Simulation summary

Task: estimate the r2SCAN result for NaCaF$_{3}$ (Im$\bar{3}$).
Answer: formation energy -3.62 eV per atom

Q: What does r2SCAN+rVV10 give for CuTeSeCl (P2$_{1}$/c)?
A: The net magnetic moment is 0.00 μB per atom.

Q: What does HSE06 give for Zn$_{2}$SiS$_{4}$ (I$\bar{4}$2m)?
A: The calculated band gap is 4.20 eV.

Task: estimate the HSE06 result for PbF2 (P-3m1).
Answer: formation energy -2.28 eV per atom
As measured, PbF2 (orthorhombic, Pnma) has a formation enthalpy of -664 kJ/mol.

Q: What does r2SCAN give for Sr$_{2}$BiScO$_{6}$ (P2$_{1}$/c)?
A: The net magnetic moment is 0.00 μB per atom.

Task: estimate the HSE06+D3 result for Cr5Ga (C2/m).
Answer: volume 13.5 Å³ per atom

Task: estimate the HSE06 result for ilmenite-type MgSnO3 (R-3).
Answer: calculated band gap 4.51 eV
Experimentally, MgSnO3 (phase not stated) has an optical gap of 3.38 eV (film, direct allowed, spray-deposited from 1:1 Mg:Sn solution, annealed at 500 C, Tauc plot).

Task: estimate the r2SCAN result for Li$_{2}$NbCoAs$_{2}$ (P$\bar{4}$m2).
Answer: calculated band gap 0.00 eV

Task: estimate the PBE result for polar orthorhombic HfO$_{2}$ (Pca2$_{1}$).
Answer: net magnetic moment 0.00 μB per atom

Q: What does r2SCAN+rVV10 give for BaFe$_{2}$As$_{2}$ (I4/mmm)?
A: The formation energy is -0.69 eV per atom.

Task: estimate the PBE result for CrPSe3 (Fdd2).
Answer: net magnetic moment 0.60 μB per atom

Q: What does r2SCAN+U give for ZnFeGe$_{2}$O$_{6}$ (C2/c)?
A: The net magnetic moment is 0.00 μB per atom.